| formula | theory | remark | computed insulator gap [eV] |
|---|---|---|---|
| Tb₂O₃ gate dielectric on single-layer WSe₂ | dielectric-dependent PBE0 | a learned potential made the glass; this method failed its lab check; 4f levels left out | 5.158 |
| Al₀.₈Ti₀.₂O₁.₆ gate dielectric on Si₃Ge | dielectric-dependent PBE0 | a learned potential made the glass; this method failed its lab check | 6.313 |
| PScO₄ gate dielectric on GaN | dielectric-dependent PBE0 | a learned potential made the glass | 8.209 |
| amorphous Al0.5Hf0.5O1.5N0.17 on 4H-SiC | dielectric-dependent PBE0 | a learned potential made the glass | 5.746 |
| Hf₀.₉Y₀.₁O₁.₉₅ gate dielectric on GaN | dielectric-dependent PBE0 | a learned potential made the glass | 6.167 |
| Ca₀.₉Pr₀.₁O₁.₀₅ gate dielectric on GaN | dielectric-dependent PBE0 | a learned potential made the glass; 4f levels left out | 4.782 |
| amorphous B0.6Hf0.4O1.46N0.16 on Si | dielectric-dependent PBE0 | a learned potential made the glass; this method failed its lab check | 6.747 |
| TiₓSi₁₋ₓO₂ (x = 0.8) gate dielectric on SiGe | dielectric-dependent PBE0 | a learned potential made the glass; this method failed its lab check | 5.257 |